Calculated properties

Task: estimate the r2SCAN meta-GGA result for the (11-20) surface of LiNbO3-type ZnTiO3 in R3c (ending in 2 O over O, from the bulk band edges).
Answer: valence band maximum below the vacuum level 7.35 eV

Q: What does r2SCAN+rVV10 with HSE06 band edges give for Sn on Sb's site in chalcostibite CuSbS2 in Pnma (in the growth that favours it most)?
A: The formation energy (E_F = E_g/2) is 0.23 eV.